We ran PBEsol+DMFT on a neutral C interstitial in Ru2Co3NiAl6 in Pmmm (24-atom cell) and found that its largest lasting moment of a d shell in the paramagnet is 0.246 μB and its largest instantaneous moment of a d shell is 1.401 μB.